SevenNet-0 (machine-learned potential) run on cubic ZrO2 finished: formation energy = -3.31 eV/atom [experiment: ZrO2 (phase not stated): formation enthalpy = -1100 kJ/mol (298 K)]